Calculated properties

Crystal  Symmetry  Theory  Formation enthalpy [eV atom⁻¹]
Ba2IrO3  Immm  DFT (r2SCAN)  -2.12
Li8MgNi  R-3m  DFT (r2SCAN)  -0.02